DFT results

[rev-vdW-DF2] rutile SnO2, clean (110) surface, ordered monolayer of the sulfonic acid C10H5F17O3S (R-SO3H → RSO3* + H*, R = 1H,1H,2H,2H-perfluorodecyl, H* on a surface anion), grafting density 3.11 molecules/nm², 2 per simulation cell (remark: this kind of calculation missed its lab check; sensitive to the slab's thickness): monolayer thickness (from the uncoated surface's top atom to the molecules', not counting H) = 13.7 Å
[rev-vdW-DF2] uncoated hexagonal La2O3 (0001), ordered monolayer of the sulfonic acid C6H6O3S (R-SO3H → RSO3* + H*, R = phenyl, H* on a surface anion), grafting density 3.74 molecules/nm², 2 per simulation cell (remark: this kind of calculation missed its lab check; includes a rearrangement of the surface): monolayer thickness (from the uncoated surface's top atom to the molecules', not counting H) = 6.4 Å
[rev-vdW-DF2] adsorbate-free Pt(111) surface, ordered monolayer of the thiol C7H8S (R-SH → RS* + ½ H2, R = benzyl), grafting density 5 molecules/nm², 2 per simulation cell (remark: this kind of calculation missed its lab check): monolayer thickness (from the uncoated surface's top atom to the molecules', not counting H) = 7.2 Å
[rev-vdW-DF2] rutile TiO2, clean (110) surface, ordered monolayer of the carboxylic acid C11H5F17O2 (R-COOH → RCOO* + H*, R = 1H,1H,2H,2H-perfluorodecyl, H* on a surface anion), grafting density 2.61 molecules/nm², 1 per simulation cell (remark: this kind of calculation missed its lab check; sensitive to the slab's thickness): monolayer thickness (from the uncoated surface's top atom to the molecules', not counting H) = 10.9 Å
[rev-vdW-DF2] bare α-Al2O3(1-102), ordered monolayer of the sulfonic acid C10H5F17O3S (R-SO3H → RSO3* + H*, R = 1H,1H,2H,2H-perfluorodecyl, H* on a surface anion), 2.74 molecules per nm², 2 per cell (remark: this kind of calculation missed its lab check): monolayer thickness (from the uncoated surface's top atom to the molecules', not counting H) = 12.0 Å
[rev-vdW-DF2] adsorbate-free Al(111) surface, ordered monolayer of the alcohol C4H10O (R-OH → RO* + ½ H2, R = butyl), grafting density 4.84 molecules/nm², 1 per simulation cell (remark: this kind of calculation missed its lab check): monolayer thickness (from the uncoated surface's top atom to the molecules', not counting H) = 6.0 Å
[rev-vdW-DF2] H-terminated Si(110) (one H per surface Si atom), ordered monolayer of the alkyne C20H38 (Si-H* + R-C≡CH → Si-CH=CHR*, R = octadecyl), grafting density 4.79 molecules/nm², 2 per simulation cell (remark: this kind of calculation missed its lab check): monolayer thickness (from the uncoated surface's top atom to the molecules', not counting H) = 21.4 Å
[rev-vdW-DF2] adsorbate-free W(110) surface, ordered monolayer of the sulfonic acid C18H38O3S (R-SO3H → RSO3* + ½ H2, R = octadecyl), grafting density 4.72 molecules/nm², 1 per simulation cell (remark: this kind of calculation missed its lab check): monolayer thickness (from the uncoated surface's top atom to the molecules', not counting H) = 22.2 Å
[rev-vdW-DF2] bare Ag(111), ordered monolayer of the carboxylic acid C12H25NO2 (R-COOH → RCOO* + ½ H2, R = 11-aminoundecyl), 4.63 molecules per nm², 1 per cell (remark: this kind of calculation missed its lab check): monolayer thickness (from the uncoated surface's top atom to the molecules', not counting H) = 14.8 Å
[rev-vdW-DF2] uncoated wurtzite-phase ZnO (10-10), ordered monolayer of the thiol C6HF5S (R-SH → RS* + H*, R = pentafluorophenyl, H* on a surface anion), grafting density 2.39 molecules/nm², 2 per simulation cell (remark: this kind of calculation missed its lab check): monolayer thickness (from the uncoated surface's top atom to the molecules', not counting H) = 5.4 Å